Calculated properties

We ran r2SCAN with HSE06 band edges on the O self-interstitial in In2Sr2O5 (#12) and found that its charge-state transition level (+/0) referenced to the VBM is 0.64 eV, its charge-state transition level (+/0) under the CBM is 2.39 eV, its charge-state transition level (0/-) referenced to the VBM is 2.08 eV, its charge-state transition level (0/-) under the CBM is 0.96 eV, its charge-state transition level (-/2-) referenced to the VBM is 2.25 eV and its charge-state transition level (-/2-) under the CBM is 0.78 eV. We ran r2SCAN with HSE06 band edges on interstitial Mo in Y6MoO12 (R-3) (remark: further charges may be stable) and found that its charge-state transition level (6+/5+) referenced to the VBM is 1.77 eV, its charge-state transition level (6+/5+) under the CBM is 1.87 eV, its charge-state transition level (5+/4+) referenced to the VBM is 2.31 eV, its charge-state transition level (5+/4+) under the CBM is 1.33 eV, its charge-state transition level (4+/3+) referenced to the VBM is 2.50 eV and its charge-state transition level (4+/3+) under the CBM is 1.15 eV. We ran r2SCAN with HSE06 band edges on a La-on-Nb antisite in tetragonal NbLaO4 (remark: further charges may be stable) and found that its charge-state transition level (0/-) referenced to the VBM is 1.30 eV and its charge-state transition level (0/-) under the CBM is 4.48 eV. We ran HSE06 hybrid DFT on a vanadium-on-Zr antisite in V2ZrCaO8 (#119) and found that its charge-state transition level (+/0) referenced to the VBM is 1.15 eV, its charge-state transition level (+/0) under the CBM is 2.83 eV, its charge-state transition level (0/-) referenced to the VBM is 2.00 eV and its charge-state transition level (0/-) under the CBM is 1.98 eV. We ran DD-RSH-CAM on S vacancy in MgZnSeS (P3m1) (remark: further charges may be stable) and found that its charge-state transition level (2+/0) referenced to the VBM is 2.62 eV and its charge-state transition level (2+/0) under the CBM is 1.04 eV. When a S-for-F substitution in SnPF7 (#1) (Wyckoff site 1a, x = 0.03, y = 0.95, z = 0.43) is calculated with HSE06 hybrid DFT (remark: further charges may be stable), the charge-state transition level (3+/2+) referenced to the VBM is 1.22 eV, the charge-state transition level (3+/2+) under the CBM is 5.02 eV, the charge-state transition level (2+/+) referenced to the VBM is 1.36 eV, the charge-state transition level (2+/+) under the CBM is 4.89 eV, the charge-state transition level (+/0) referenced to the VBM is 1.92 eV and the charge-state transition level (+/0) under the CBM is 4.32 eV. When the Rh self-interstitial in Rh2ZnO4 spinel is calculated with HSE06 hybrid DFT, the charge-state transition level (2+/+) referenced to the VBM is 1.25 eV, the charge-state transition level (2+/+) under the CBM is 1.66 eV, the charge-state transition level (+/0) referenced to the VBM is 1.33 eV and the charge-state transition level (+/0) under the CBM is 1.57 eV. When a C-for-O substitution in W2Sr3O9 (#15) (frac. coords [0.24, 0.43, 0.26], Wyckoff symbol 8f) is calculated with r2SCAN with HSE06 band edges, the charge-state transition level (4+/2+) referenced to the VBM is 2.57 eV, the charge-state transition level (4+/2+) under the CBM is 1.73 eV, the charge-state transition level (2+/+) referenced to the VBM is 2.73 eV and the charge-state transition level (2+/+) under the CBM is 1.57 eV.